DFT results

Compound; Symmetry; System; Method; Remark; Result
intermetallic Mg3Y4Al; P4/mmm; -; DFT-LDA; -; density of states within about 0.2 eV of the Fermi level 0.920 states/eV per atom
Si4C3Ge; Pmm2; -; DFT (PBEsol); -; density of states within about 0.2 eV of the Fermi level 0.101 states/eV per atom
silver copper iodide AgCu2I4; P-42m; under biaxial strain of -2.4% in the (001) plane; PBEsol+D3(BJ); doubtful: the average over energy may be far from the value at the Fermi level itself, and can even change the other way; density of states within about 0.2 eV of the Fermi level 0.789 states/eV per atom
intermetallic TiAg2In; P2/m; -; DFT-LDA; -; "density of states within about 0.2 eV of the Fermi level 0.648 states/eV per atom; mean Fermi velocity 3.491 10⁵ m/s"